| Formula | Case | Theory | Remark | Energy relative to the polar Pca21 phase [meV per formula unit] |
|---|---|---|---|---|
| monoclinic (P21/c) Hf0.5Zr0.5O2 with Fe on 12.5% of the cation sites and compensating vacancies on 3.12% of the O sites | stress-free, one quasi-random Hf14Zr14Fe4O62 cell | LDA | not checked against measurements | -41.0 |